Calculated properties

Crystal & Symmetry & System & Theory & Remark & Defect concentration giving Δκ$_L$/κ$_L$,0 = −10% at room temperature [cm⁻³] & Defect concentration giving Δκ$_L$/κ$_L$,0 = −50% at room temperature [cm⁻³] \\
\hline
β-Si3N4 & P63/m & S on N's site, 2c (on the threefold axis) N site, charge -1, no free-carrier scattering, averaged over directions & HSE06 (partly with r²SCAN force constants) + T-matrix and Boltzmann transport & the same calculation in r2SCAN missed its lab check on dopants that give free carriers; the defect's scattering is probably a little low; this method makes the pure crystal's conductivity far too high; a defect's relative effect may be much too large & 6.3e+18 & 9.9e+19 \\
wurtzite BeO & P6$_3$mc, #186 & antimony at the beryllium position, q = +3, without phonon-carrier scattering, orientational average & r²SCAN + T-matrix and Boltzmann transport & this method missed its lab check on dopants that give free carriers; the defect's scattering is probably a little low; its structure depends on the supercell's size & 3e+18 & 3.7e+19 \\